Calculated properties

C<sub>2</sub>H<sub>3</sub>⁻ formation by dissociative electron capture in gaseous SiH<sub>3</sub>(vinyl) with loss of neutral SiH<sub>3</sub>
functional: ωB97M-V//ωB97X-D3(BJ)
remark: not checked against measurements
thermochemical threshold energy at 0 K: 3.43 eV

gaseous bis(cyclopentadienyl)dihydridotungsten (WCp2H2), W atom (bonded to 2 H and 10 C), isolated molecule
functional: RPBE ΔSCF on r2SCAN+rVV10 geometries
remark: its lab check passed, but lacked some of these elements; less sure for a transition metal in a compound
core-level W 4f7/2 binding-energy shift (relative to W bonded to 6 F in gaseous WF6): -8.17 eV

Cr(CO)<sub>6</sub> (solid), molecular crystal, space group Pnma, 4 formula units per primitive cell
functional: rev-vdW-DF2
mean Cr-C bond length: 1.895 Å
shortest intermolecular O-C contact: 3.14 Å
shortest intermolecular C-C contact: 3.63 Å
shortest intermolecular O-O contact: 3.17 Å
shortest intermolecular Cr-O contact: 3.94 Å

rock-salt magnesia, N<sub>O</sub> center, neutral, 1 unpaired electron
functional: PBEsol (partly with r2SCAN force constants) + T-matrix and Boltzmann transport
remark: the same calculation in r2SCAN missed its lab check; leaves out scattering by the defect's spin or reorientation; the change in the bonds probably reaches beyond the atoms calculated; sensitive to a small gap between the defect's levels
lattice thermal conductivity at 300 K (1e17 defects/cm³): 54.2 W/(m K)
lattice thermal conductivity at 300 K (1e18 defects/cm³): 54.1 W/(m K)
lattice thermal conductivity at 300 K (1e19 defects/cm³): 53.1 W/(m K)
lattice thermal conductivity at 300 K (1e20 defects/cm³): 45.7 W/(m K)
lattice thermal conductivity at 300 K (1e21 defects/cm³): 25.3 W/(m K)

amorphous-phase InGaZnO<sub>4</sub>, O atom (bonded to 2 In, 1 Ga and 1 Zn; 3.73 Å from the defect) at interstitial H (charge -1; as H on metal; nearest metals Zn at 1.6 Å, Zn at 1.8 Å, In at 2.7 Å, In at 2.7 Å and Zn at 3.2 Å)
functional: LAK on r2SCAN geometries
remark: such values missed their lab check; a learned potential made the glass; usually not the lowest form at this charge; includes a lasting rearrangement of the glass
quadrupole coupling C_Q of ¹⁷O: 2.74 MHz

β-nickel monoaluminide, Hf<sub>Al</sub> center
functional: GGA-PBEsol
remark: not checked against measurements
change in formation energy at a hydrostatic volume change of -1.5%: 146 meV
change in formation energy at a hydrostatic volume change of +1.5%: -139 meV
change in formation energy at -2% biaxial strain in the (001) plane: 155 meV
change in formation energy at +2% biaxial strain in the (001) plane: -104 meV
change in formation energy at -1% strain under uniaxial stress along [100]: 22 meV
change in formation energy at +1% strain under uniaxial stress along [100]: -18 meV

dissociation of adsorbed N<sub>2</sub>H<sub>4</sub> into adsorbed NH<sub>2</sub>NH and H on Cl-precovered Mo(110) (8.9 Cl atoms per nm²), 1.12 nm² cell
functional: r2SCAN+rVV10//rev-vdW-DF2
remark: the same calculation in rev-vdW-DF2 missed its lab check on clean surfaces' barriers; the layer rearranges into a higher form than its reference, and a lower one may exist; the barrier may be too high, as the path starts above the reactants' lowest state
activation barrier from the adsorbed reactant: 0.93 eV
reverse activation barrier from the separately adsorbed products: 1.63 eV

zinc-blende gallium antimonide, F<sub>Sb</sub> center, neutral, F relaxed off the site, like an interstitial beside a vacancy, 1e20 defects/cm³
functional: r2SCAN + T-matrix and Boltzmann transport
remark: this method missed its lab check
lattice thermal conductivity at 300 K (free paths limited by boundaries to 20 nm): 2.89 W/(m K)
lattice thermal conductivity at 300 K (free paths limited by boundaries to 100 nm): 4.94 W/(m K)
lattice thermal conductivity at 300 K (free paths limited by boundaries to 1000 nm): 8.24 W/(m K)